DFT results

We ran DFT-r2SCAN on TiW2Al6 in C222 (at 6 GPa) and found that its maximum first-shell bond length around titanium is 2.799 angstrom and its volumetric change is -3.751 %.
We ran DFT-r2SCAN on titanium monoboride (TiB) in Pnma, #62 and found that its maximum first-shell bond length around titanium is 2.547 angstrom.
When Ti$_6$NbAl$_5$ in Cmmm, #65 (+0.8% isotropic strain within the (010) plane) is calculated with DFT-r2SCAN, the maximum first-shell bond length around titanium is 3.368 angstrom and the lattice strain Δd/d$_0$ of the (010) planes is -0.512 %.
When TiSn3S4Se4 in Pm (-3% uniaxial strain along [010]) is calculated with r2SCAN+rVV10, the maximum first-shell bond length around titanium is 2.637 angstrom and the mean transverse normal strain is 0.868 %.
We ran DFT-r2SCAN on TiAl2 in Cmmm (at 3 GPa) and found that its maximum first-shell bond length around titanium is 2.963 angstrom and its volumetric change is -2.405 %.
We ran DFT-HSE06 on Ti$_2$P$_2$O$_9$ in P2$_1$/c, #14 (uniaxial [010] strain of +0.8%) and found that its maximum first-shell bond length around titanium is 1.973 angstrom.
We ran DFT-r2SCAN on Ti4PtNiAl6 in Imm2 (+0.5% biaxial strain in the (001) plane) and found that its maximum first-shell bond length around titanium is 2.942 angstrom and its lattice strain Δd/d$_0$ of the (001) planes is -0.435 %.
We ran DFT-PBEsol on ZrTi$_2$V$_6$ in C2/m, #12 (at 10 GPa) and found that its maximum first-shell bond length around titanium is 2.999 angstrom and its volumetric change is -5.894 %.